Simulation summary

| formula | case | theory | remark | result |
|---|---|---|---|---|
| oxygen-vacancy–nitrogen complex near the interface of m-HfO$_2$(001) grown on a-SiO$_2$ | 1.5 Å into the monoclinic HfO2 from interface 1 | r²SCAN | one site in one model; a lower state of another sort isn't counted; not checked against measurements | passivation reaction energy (negative if exothermic) exchanging atoms with N2 molecules (Fermi level at mid-gap of monoclinic HfO2) -1.45 eV; passivation reaction energy (negative if exothermic) from NH3, releasing 3/2 H2 (Fermi level at mid-gap of monoclinic HfO2) -0.46 eV |
| near-interface V_O–N defect in the a-Al$_2$O$_3$/β-Ga$_2$O$_3$($\bar{2}$01) stack | 0.7 Å into the amorphous Al2O3 from interface 2 | r²SCAN | one site in one model; a lower structure may be missing; not checked against measurements | passivation reaction energy (negative if exothermic) exchanging atoms with N2 molecules (Fermi level at mid-gap of β-Ga2O3) 2.15 eV; passivation reaction energy (negative if exothermic) from NH3, releasing 3/2 H2 (Fermi level at mid-gap of β-Ga2O3) 3.14 eV |